First-principles data

Within r²SCAN, the (001) face of intermetallic LaAuZn$_2$ (Cmcm) (film thickness 13.5 Å) is found to have a specific surface energy of 1.09 J/m2.

Within r2SCAN+D4, the (100) surface of AlAsO4 (P21) (8.9 Å film) (remark: doubtful: a missing or small moment may come from starting with too little spin, or none) is found to have a specific surface energy of 2.23 J/m2.

The (010) surface of SrCaAg3 (Cmcm) (13.9 Å film) was studied in r2SCAN+SOC, where its workfunction equals 2.86 eV.

The (100) face of FeNbGe$_2$ (iron niobium germanide) (P4/nmm) (film thickness 5.4 Å) was studied in GGA-PBEsol, where its magnetization M equals 0.45 μ_B/atom.